DFT results

CsCaBi in P4/nmm; r²SCAN+rVV10; net spin moment 0.00 μB/atom
Li2CdCl4 in Imma; DFT (r2SCAN); net spin moment 0.00 μB/atom
HgAl2S4 in I-4, No. 82; DFT (r2SCAN); net spin moment 0.00 μB/atom
Y2HgSe4 in P2/c, No. 13; r²SCAN+rVV10; net spin moment 0.00 μB/atom
Pt2I3Cl in P21/c, No. 14; r²SCAN+rVV10; net spin moment 0.00 μB/atom
Nd3CuAl5 in Imma, No. 74; DFT (r2SCAN) (remark: 4f moments left out); net spin moment 0.00 μB/atom
CaPdPtSi2 in I4mm; DFT (r2SCAN); net spin moment 0.00 μB/atom
CuBeBr3 in P2221, No. 17; r²SCAN+rVV10; net spin moment 0.00 μB/atom
RaZnOSe in Cmcm; DFT (r2SCAN); net spin moment 0.00 μB/atom
Pd5Ga7 in R-3m, No. 166; DFT (r2SCAN); net spin moment 0.00 μB/atom
cuprostibite (dicopper antimonide); DFT (LDA); net spin moment 0.00 μB/atom
Au6In3Pb in P-3m1; r²SCAN+rVV10; net spin moment 0.00 μB/atom
CsICl2 in R-3m; r²SCAN+rVV10; net spin moment 0.00 μB/atom
germanium(II) sulfide in P63mc, No. 186; r²SCAN+D4; net spin moment 0.00 μB/atom
β-molybdenum diboride; r²SCAN+rVV10; net spin moment 0.00 μB/atom
LaThAl3 in Cmcm; DFT (r2SCAN) (remark: the magnetic order is undecided); net spin moment 0.12 μB/atom
Li2ZnHfO4 in P2/c, No. 13; DFT (r2SCAN); net spin moment 0.00 μB/atom
Hg5In5As6Se4 in C2, No. 5; DFT (PBE); net spin moment 0.00 μB/atom
layered perovskite K2SrTa2O7; DFT (r2SCAN); net spin moment 0.00 μB/atom
2H-silver cobaltite; r²SCAN+rVV10; net spin moment 0.00 μB/atom
Gd2Ni in P63/mmc, No. 194; DFT (r2SCAN) (remark: the magnetic order is undecided); net spin moment 5.09 μB/atom
TlCu2Se2 in I4/mmm, No. 139; DFT (PBE); net spin moment 0.00 μB/atom
Ir6In2Sn3B2 in P-62m, No. 189; DFT (LDA); net spin moment 0.00 μB/atom
lead aluminate in Ama2, No. 40; DFT (r2SCAN); net spin moment 0.00 μB/atom